Calculated properties

transition-state theory on rev-vdW-DF2//r²SCAN+rVV10 run on amorphous Si3N4 with 4.3 NH2 and 4.3 NH per nm², MoCl5 adsorbed on a full inhibitor layer of 1,2-ethanedithiol (bound by ethanedithiol + NH2* → C2H5S2* + NH3; 3.4 per nm²), 1.16 nm² cell, gas at 10 Pa (remark: not checked against measurements; one patch of a glass that a learned potential made; the reference layer relaxed to a lower form; the slab has a lower form; with estimated vibrations) finished: log10 of the fractional coverage of physisorbed or chemisorbed intact molecules in equilibrium with the gas at 400 °C, not counting reactions = -6.5
transition-state theory on optB88-vdW//r²SCAN+rVV10 run on clean (100)-oriented TiN surface, HfCl4 adsorbed on a full inhibitor layer of ethanol (bound by EtOH → C2H5O* + ½ H2; 6.7 per nm²), 1.78 nm² cell, gas at 10 Pa (remark: not checked against measurements; with estimated vibrations) finished: log10 of the fractional coverage of physisorbed or chemisorbed intact molecules in equilibrium with the gas at 250 °C, not counting reactions = -8.8
transition-state theory on rev-vdW-DF2//r²SCAN+rVV10 run on methyl-terminated amorphous SiO2 with residual OH (2.8 Si-CH3 and 1.4 OH per nm²), a model of SiOCH, tricarbonyl(trimethylenemethane)ruthenium adsorbed on a full inhibitor layer of butyl(dimethylamino)dimethylsilane (bound by SiMe2(nBu)(NMe2) + H* → SiC6H15* + C2H7N; 0.7 per nm²), 1.45 nm² cell, gas at 10 Pa (remark: not checked against measurements; one patch of a glass that a learned potential made; the slab may have a lower form; with estimated vibrations) finished: log10 of the fractional coverage of physisorbed or chemisorbed intact molecules in equilibrium with the gas at 250 °C, not counting reactions = -9.4
transition-state theory on r²SCAN+rVV10 run on Ru (0001), bare, bis(cyclopentadienyl)dimethylhafnium adsorbed, 1.01 nm² cell, gas at 10 Pa finished: log10 of the fractional coverage of physisorbed or chemisorbed intact molecules in equilibrium with the gas at 250 °C, not counting reactions = 0.0
transition-state theory on optB88-vdW//r²SCAN+rVV10 run on W (110), bare, HfI4 adsorbed on a full inhibitor layer of acetic acid (bound by AcOH → C2H3O2* + ½ H2; 7.4 per nm²), less one molecule per cell,, 1.48 nm² cell, gas at 10 Pa (remark: not checked against measurements; with estimated vibrations) finished: log10 of the fractional coverage of physisorbed or chemisorbed intact molecules in equilibrium with the gas at 250 °C, not counting reactions = -8.6
transition-state theory on HSE06-D3(BJ)//r²SCAN+rVV10 run on a-HfO2 (6.7 OH/nm²), hexanethiol adsorbed, 1.19 nm² cell, gas at 10 Pa (remark: not checked against measurements; one patch of a glass that a learned potential made) finished: log10 of the fractional coverage of physisorbed or chemisorbed intact molecules in equilibrium with the gas at 250 °C, not counting reactions = -0.9
transition-state theory on optB88-vdW//r²SCAN+rVV10 run on Mo (110), bare, bis(ethylcyclopentadienyl)ruthenium adsorbed on a full inhibitor layer of butanethiol (bound by BuSH → C4H9S* + ½ H2; 5.9 per nm²), less one molecule per cell,, 1.54 nm² cell, gas at 10 Pa (remark: not checked against measurements; with estimated vibrations) finished: log10 of the fractional coverage of physisorbed or chemisorbed intact molecules in equilibrium with the gas at 250 °C, not counting reactions = -6.8
transition-state theory on optB88-vdW//r²SCAN+rVV10 run on amorphous WO3 with 4.1 OH per nm² (a model of tungsten's native oxide), carrying the product of Mo(CO)6 → Mo(CO)5* + CO, H2 adsorbed, 1.46 nm² cell, gas at 10 Pa (remark: not checked against measurements; one patch of a glass that a learned potential made; the precursor's own reaction is doubtful) finished: log10 of the fractional coverage of physisorbed or chemisorbed intact molecules in equilibrium with the gas at 250 °C, not counting reactions = -7.1
transition-state theory on rev-vdW-DF2//r²SCAN+rVV10 run on a-Al2O3 (7.2 OH/nm²), MoO2Cl2 adsorbed on a full inhibitor layer of trichloro(propyl)silane (bound by Si(nPr)Cl3 + H* → SiC3H7Cl2* + HCl; 2.7 per nm²), less one molecule per cell,, 1.11 nm² cell, gas at 10 Pa (remark: not checked against measurements; one patch of a glass that a learned potential made; the slab has a lower form; with estimated vibrations) finished: log10 of the fractional coverage of physisorbed or chemisorbed intact molecules in equilibrium with the gas at 400 °C, not counting reactions = -7.3
transition-state theory on r²SCAN+rVV10 run on Cu (111), bare, diethyl disulfide adsorbed, 0.88 nm² cell, gas at 10 Pa (remark: crowded by its periodic images) finished: log10 of the fractional coverage of physisorbed or chemisorbed intact molecules in equilibrium with the gas at 250 °C, not counting reactions = -0.2
transition-state theory on HSE06-D3(BJ)//r²SCAN+rVV10 run on a-TiO2 (4.1 OH/nm²), bis(ethylcyclopentadienyl)ruthenium adsorbed on a full inhibitor layer of acetylacetone (enol) (bound by Hacac + OH* → C5H7O2* + H2O; 2.0 per nm²), less one molecule per cell,, 1.46 nm² cell, gas at 10 Pa (remark: not checked against measurements; one patch of a glass that a learned potential made; with estimated vibrations) finished: log10 of the fractional coverage of physisorbed or chemisorbed intact molecules in equilibrium with the gas at 250 °C, not counting reactions = -4.0
transition-state theory on r²SCAN+rVV10 run on a-Ta2O5 (4.7 OH/nm²), tetrakis(tert-butoxo)hafnium adsorbed, 1.27 nm² cell, gas at 10 Pa (remark: not checked against measurements; crowded by its periodic images; one patch of a glass that a learned potential made; the slab has a lower form) finished: log10 of the fractional coverage of physisorbed or chemisorbed intact molecules in equilibrium with the gas at 250 °C, not counting reactions = 0.0
transition-state theory on r²SCAN+rVV10 run on hydroxylated monoclinic ZrO2(-111), with 4.5 bridging OH per nm², MoO2Cl2 adsorbed on a full inhibitor layer of ethanol (bound by EtOH + OH* → C2H5O* + H2O; 4.5 per nm²), 1.33 nm² cell, gas at 10 Pa (remark: not checked against measurements; with estimated vibrations) finished: log10 of the fractional coverage of physisorbed or chemisorbed intact molecules in equilibrium with the gas at 400 °C, not counting reactions = -0.4
transition-state theory on r²SCAN+rVV10 run on Cu2O(100) with 5.6 bridging OH per 100 Å² (model for the native oxide on copper), bis(ethylcyclopentadienyl)ruthenium adsorbed on a full inhibitor layer of acetic acid (bound by AcOH + OH* → C2H3O2* + H2O; 5.6 per nm²), 1.43 nm² cell, gas at 10 Pa (remark: not checked against measurements; with estimated vibrations) finished: log10 of the fractional coverage of physisorbed or chemisorbed intact molecules in equilibrium with the gas at 250 °C, not counting reactions = -9.0